DFT results

## trigonal InGa3As3Sb in P3m1
LDA results
remark: doubtful: it includes the strain energy of another functional's geometry
ΔHf: -0.20 eV atom⁻¹

## trigonal KSc2I6 in P-31m
r2SCAN results
ΔHf: -1.59 eV atom⁻¹